Calculated properties

Q: What does optB88-vdW//r²SCAN+rVV10 give for tricarbonyl(trimethylenemethane)ruthenium adsorbed on a full inhibitor layer of pinacolborane (bound by HBpin → HBpin*; 2.2 per nm²), less one molecule per cell, on clean (100) surface of TiN (1.78 nm² supercell) (remark: not checked against measurements; its electronic state is in doubt; the inhibitors move aside, over an unknown barrier)?
A: The molecular adsorption energy (negative if bound) is -1.28 eV.

Q: What does transition-state theory on r²SCAN+rVV10 (no better than guessing on published processes) give for the initial uptake of bis(hexafluoroacetylacetonato)copper with no inhibitor on clean Cu(111) compared with amorphous SiO2 with an OH density of 4.1 nm⁻² (P_prec = 10 Pa) (remark: this method missed its lab check on sticking probabilities; first steps on ideal surfaces, not a film's selectivity; one patch of a glass that a learned potential made; the limits are for a further step that takes 1 s or no time; the slab has a lower form; this approach missed its lab check on selectivity; uptake on Cu(111) may be too high)?
A: The lower bound on log10(r_uptake on Cu(111) / r_uptake on SiO2) at 150 °C is 0.0 and the upper end of the range of log10(rate on Cu(111) / rate on SiO2) for uptake at 150 °C is 3.2.

Task: estimate the RPBE//r²SCAN+rVV10 result for the reaction Ru(acac)3 → Ru(acac)2* + acac* (Ru(acac)3 = tris(acetylacetonato)ruthenium) on clean (110) surface of tungsten (1.48 nm² supercell) (remark: r2SCAN+rVV10 missed its lab check on barriers; a higher saddle may lie on the way; a lower path may exist; a structure isn't fully relaxed).
Answer: ΔETS (vs. separated reactants) -1.28 eV

Q: What does transition-state theory on rev-vdW-DF2//r²SCAN+rVV10 give for the reaction [C6H17N2Si]* + Ru(acac)3 → acac* + [C6H17N2Si]Ru(acac)2* (Ru(acac)3 = tris(acetylacetonato)ruthenium) at a full inhibitor layer of bis(dimethylamino)dimethylsilane (bound by SiMe2(NMe2)2 → SiC6H17N2* + ½ H2; 1.9 per nm²) on clean (0001) surface of ruthenium (A = 1.57 nm², P = 10 Pa) (remark: not checked against measurements; from a constrained structure, not a true saddle; the final products' energy is unknown; with estimated vibrations)?
A: The log₁₀ of the net reaction rate per surface site (s⁻¹) at 150 °C, side reactions ignored is -35.6, the log₁₀ of the net reaction rate per surface site (s⁻¹) at 250 °C, side reactions ignored is -30.2 and the log₁₀ of the net reaction rate per surface site (s⁻¹) at 350 °C, side reactions ignored is -26.5.

Task: estimate the ωB97M-V//r²SCAN+rVV10 result for tetrakis(dimethylamido)hafnium adsorbed on a full inhibitor layer of octylphosphonic acid (bound by OctPO3H2 + OH* → PC8H17O3* + H* + H2O; 5.0 per nm²), less one molecule per cell, on amorphous HfO2 with 6.7 OH per 100 Å² of surface (1.19 nm² supercell) (remark: not checked against measurements; one patch of a glass that a learned potential made; the reference layer relaxed to a lower form).
Answer: molecular adsorption energy (negative if bound) -0.83 eV

Q: What does transition-state theory on r²SCAN+rVV10 give for H2 adsorbed on a full inhibitor layer of bis(dimethylamino)dimethylsilane (bound by SiMe2(NMe2)2 + H* → SiC4H12N* + C2H7N; 2.8 per nm²) on wurtzite-type CoO(0001) surface with a bridging OH coverage of 5.7 nm⁻² (model of the native oxide of Co) (A = 1.40 nm², P = 10 Pa) (remark: this method missed its lab check on layers' densities and losses)?
A: The lg θeq for molecular adsorption at 250 °C, with no reactions considered is -6.8.

Q: What does r²SCAN+rVV10 give for the reaction Si-H* + Hf(MeCp)2Me(OMe) → Si-OMe* + HfH(MeCp)2Me (Hf(MeCp)2Me(OMe) = methoxo(methyl)bis(methylcyclopentadienyl)hafnium) on (101) face of α-cristobalite (SiO2) bearing 4.9 silicon–hydrogen bonds per square nanometer (1.63 nm² supercell) (remark: this method missed its lab check on barriers; a lower path may exist)?
A: The Ea from the adsorbed state is 1.08 eV and the ΔETS (vs. separated reactants) is 0.47 eV.

Task: estimate the transition-state theory on r²SCAN+rVV10 result for the reaction Si-H* + Hf(OiPr)4 → Si-OiPr* + HfH(OiPr)3 (Hf(OiPr)4 = tetraisopropoxohafnium) on H/Si(100)-(2×1) at one H per dimer atom (A = 2.36 nm², P = 10 Pa) (remark: this method missed its lab check on sticking probabilities).
Answer: log₁₀ of the net reaction rate per surface site (s⁻¹) at 150 °C, side reactions ignored -6.6, log₁₀ of the net reaction rate per surface site (s⁻¹) at 250 °C, side reactions ignored -6.0, log₁₀ of the net reaction rate per surface site (s⁻¹) at 350 °C, side reactions ignored -5.7 and log₁₀ of the net reaction rate per surface site (s⁻¹) at 450 °C, side reactions ignored -5.4

Task: estimate the rev-vdW-DF2//r²SCAN+rVV10 result for the reaction N-H* + Ir(MeCp)(chd) → N-Ir(MeCp)(chd·H)* (Ir(MeCp)(chd) = (1,3-cyclohexadiene)(methylcyclopentadienyl)iridium) on a-Si3N4 slab terminated by NH2 (4.3 nm⁻²) and NH (4.3 nm⁻²) (1.16 nm² supercell) (remark: not checked against measurements; its edge-sharing tetrahedra may be unusually reactive; one patch of a glass that a learned potential made; the slab has a lower form).
Answer: reaction energy with the products still adsorbed and the surface annealed, referenced to the separated reactants 0.13 eV

Task: estimate the transition-state theory on ωB97M-V//r²SCAN+rVV10 result for SiCl4 adsorbed on H/Ge(100)-(2×1) at one H per dimer atom (1.28 nm² supercell) (remark: not checked against measurements).
Answer: base-10 logarithm of the rate constant for desorption of the intact molecule in s⁻¹ at 150 °C 11.7, base-10 logarithm of the rate constant for desorption of the intact molecule in s⁻¹ at 250 °C 12.5 and base-10 logarithm of the rate constant for desorption of the intact molecule in s⁻¹ at 350 °C 13.0

Task: estimate the transition-state theory on rev-vdW-DF2//r²SCAN+rVV10 result for H2 adsorbed on a full inhibitor layer of acetylacetone (enol) (bound by Hacac + OH* → C5H7O2* + H2O; 2.5 per nm²) on disordered RuO2 layer on Ru(0001), with 3.8 OH per nm² (a model of ruthenium's native oxide) (A = 1.57 nm², P = 10 Pa) (remark: r2SCAN+rVV10 missed its lab check on layers' densities and losses; its electronic state is in doubt; may be too slow, as its settled product isn't used; one patch of a glass that a learned potential made).
Answer: lg θeq for molecular adsorption at 250 °C, with no reactions considered -7.6

Q: What does transition-state theory on r²SCAN+rVV10 give for the reaction MoO2(acac)* + H2 → (MoO2(acac)·H2)* (with its H-H bond parted) on amorphous TiO2 with 4.1 OH per nm² after the reaction O-H* + MoO2(acac)2 → O-MoO2(acac)* + Hacac (A = 1.46 nm², P = 10 Pa) (remark: not checked against measurements; one patch of a glass that a learned potential made; the precursor's own reaction is doubtful; with estimated vibrations)?
A: The log10 of the forward prefactor in s⁻¹ at 250 °C, with the adsorbed state as the initial state is 11.8 and the log10 of the rate constant from the adsorbed state in s⁻¹ at 250 °C is -7.3.

Q: What does rev-vdW-DF2//r²SCAN+rVV10 give for the reaction Ru(tmm)(CO)3 → Ru(tmm)(CO)2* + CO* (Ru(tmm)(CO)3 = tricarbonyl(trimethylenemethane)ruthenium) at a full inhibitor layer of butanoic acid (bound by nPrCOOH → C4H7O2* + ½ H2; 6.1 per nm²) on clean (111) surface of copper (1.48 nm² supercell) (remark: not checked against measurements; a higher saddle may lie on the way; a surface atom is drawn up, over an unknown barrier; an unconfirmed saddle; the inhibitors move aside, over an unknown barrier)?
A: The ΔETS (vs. separated reactants) is 2.59 eV, the Ea from the adsorbed state is 2.92 eV and the ΔETS, inhibited minus uninhibited surface, each at its best site is 2.64 eV.

Task: estimate the optB88-vdW//r²SCAN+rVV10 result for the reaction [C4H9S]* + Si(NCO)4 → NCO* + [C4H9S]Si(NCO)3 at a full inhibitor layer of butanethiol (bound by BuSH → C4H9S* + ½ H2; 5.9 per nm²), less one molecule per cell, on clean (110) surface of molybdenum (1.54 nm² supercell) (remark: not checked against measurements; from a constrained structure, not a true saddle; the top may be a constrained point on the way into the layer).
Answer: ΔETS (vs. separated reactants) 0.88 eV

Q: What does transition-state theory on r²SCAN+rVV10 give for the reaction Ru(EtCp)2 → C14H17Ru* + H* (by C-H scission; Ru(EtCp)2 = bis(ethylcyclopentadienyl)ruthenium) at a full inhibitor layer of pyridine (bound by pyridine → C5H4N* + H*; 2.0 per nm²), less one molecule per cell, on amorphous MoO3 with 4.1 OH/nm² (model of the native oxide on Mo) (A = 1.46 nm², P = 10 Pa) (remark: not checked against measurements; an unconfirmed saddle; its electronic state is in doubt; one patch of a glass that a learned potential made; with estimated vibrations)?
A: The log10 of the forward prefactor in s⁻¹ at 250 °C, with the adsorbed state as the initial state is 13.6 and the log10 of the rate constant from the adsorbed state in s⁻¹ at 250 °C is -7.5.

Q: What does transition-state theory on r²SCAN+rVV10 give for the reaction C2H5O* + H2 → EtOH + H* at a full inhibitor layer of ethanol (bound by EtOH + OH* → C2H5O* + H2O; 4.5 per nm²) on hydroxylated m-ZrO2(-111) surface (4.5 bridging OH/nm²) (A = 1.33 nm², P = 10 Pa) (remark: this method missed its lab check on layers' densities and losses)?
A: The Arrhenius parameter Ea for the rate constant from the adsorbed state at 250 °C is 1.30 eV, the log10 of the forward prefactor in s⁻¹ at 250 °C, with the adsorbed state as the initial state is 11.0, the log10 of the rate constant from the adsorbed state in s⁻¹ at 250 °C is -1.5, the common logarithm of the rate coefficient for the reverse process (per second) at 250 °C is 10.2, the −kB d ln k_des/d(1/T) of the gaseous product at 250 °C is 1.03 eV and the log10 of the pre-exponential of the product desorption step in s⁻¹ at 250 °C is 16.9.

Task: estimate the HSE06-D3(BJ)//r²SCAN+rVV10 result for tricarbonyl(2,3-dimethylbutadiene)ruthenium adsorbed on hydroxylated rutile SnO2(110) (4.7 terminal and 4.7 bridging OH per nm²) (1.29 nm² supercell) (remark: not checked against measurements; sensitive to the slab's thickness).
Answer: molecular adsorption energy (negative if bound) -0.71 eV